Computed values

[rev-vdW-DF2] the reaction CCCH2O* + O* → CCCHO* + OH* on Ir(100): breaking C-H bond distance at the TS = 1.37 angstrom, H-O separation at the saddle point for the nascent bond = 1.24 angstrom, imaginary frequency of the transition state (magnitude, rigid slab) = 1414 cm-1, net Bader charge of the adsorbate at the transition state = -1.31 e, ZPVE correction to the forward barrier height = -0.13 eV